Calculated properties

[PBEsol] La2RuLi3 (space group No. 166), with the lattice vectors of La2RuZn3: resistivity times mean free path, ρλ (along c) = 18.02 10⁻¹⁶ Ω m²
[PBEsol] Sn3Sb2 (space group No. 164): resistivity times mean free path, ρλ (along c) = 15.24 10⁻¹⁶ Ω m²
[r²SCAN] CaAuGe (space group P63/mmc): resistivity times mean free path, ρλ (along c) = 9.117 10⁻¹⁶ Ω m²
[r²SCAN] TiW5 (space group No. 164): resistivity times mean free path, ρλ (along c) = 10.64 10⁻¹⁶ Ω m²
[r²SCAN] BaMgPt2Si (space group No. 119): resistivity times mean free path, ρλ (along c) = 26.41 10⁻¹⁶ Ω m²
[r²SCAN] Mo3RhPt2 (space group No. 123): resistivity times mean free path, ρλ (along c) = 15.14 10⁻¹⁶ Ω m²
[r²SCAN] La2RhPd (space group No. 123): resistivity times mean free path, ρλ (along c) = 16.62 10⁻¹⁶ Ω m²
[PBEsol] hexagonal vanadium diboride: resistivity times mean free path, ρλ (along c) = 6.304 10⁻¹⁶ Ω m²